* bare monoclinic HfO2(-111) slab, one impact of a neutral 35 eV Ar atom, incident along the normal, aimed at a point 0.1 Å from the highest atom, which is O, on a line that passes 0.10 Å from O at the top and 1.82 Å from Hf 0.9 Å below the top, slab at 0 K: r²SCAN molecular dynamics (remark: not checked against measurements; one trajectory, not a mean) number of the slab's bonds left broken (between the atoms that remain, after relaxing) 3, number of new bonds in the slab (between the atoms that remain, after relaxing) 4
* bare Pt(111), one impact of a neutral 14.3 eV Xe atom, incident at 45° from the normal, on a line that passes 1.69 Å from Pt at the top and 0.41 Å from Pt at the top, slab at 0 K: r²SCAN molecular dynamics (remark: not checked against measurements; one trajectory, not a mean) number of ruptured substrate bonds in the final configuration 0.00